Computed values

NiCu3 (C2/m); r²SCAN (remark: doubtful: the average over energy may be far from the value at the Fermi level itself, and can even change the other way); density of states within about 0.4 eV of the Fermi level 0.472 states/eV per atom
Ta₃Si₄ (tantalum silicide) (I4/mmm); LDA; density of states within about 0.4 eV of the Fermi level 0.441 states/eV per atom
Hf2CoAl8 (P4/mmm), neutral Al vacancy (site 2 of 3), 33-atom cell; r²SCAN; density of states within about 0.4 eV of the Fermi level 0.341 states/eV per atom
MgMoPd₆ intermetallic (P4/mmm), neutral palladium monovacancy (VPd) (next to 2 Mg, 2 Mo and 8 Pd), cell size N_atoms = 32; r²SCAN+SOC; density of states within about 0.4 eV of the Fermi level 0.568 states/eV per atom
Ta2TiO6 (P42/mnm), neutral Ti vacancy, 36-atom cell; HSE06; density of states within about 0.4 eV of the Fermi level 0.149 states/eV per atom; spin polarisation near the Fermi level 36.60 %; net spin moment of the cell 4 μB; largest spin moment on one atom 0.896 μB
W4Ni3 (P1), Nb substituting for W (site 2 of 4), 1 in 16; GGA-PBEsol; density of states within about 0.4 eV of the Fermi level 0.916 states/eV per atom
Ni2Al (Pnma); GGA-PBEsol; density of states within about 0.4 eV of the Fermi level 0.621 states/eV per atom; shear modulus (Hill average) 74.08 GPa; Young's modulus (Hill average) 196.7 GPa; Poisson's ratio (Hill average) 0.328; longitudinal speed of sound in a polycrystal 6.363 km/s; transverse speed of sound in a polycrystal 3.221 km/s
Sc₄HfN₄ (scandium hafnium nitride) (R-3m), neutral hafnium monovacancy (VHf), cell size N_atoms = 36; r²SCAN-L; density of states within about 0.4 eV of the Fermi level 0.315 states/eV per atom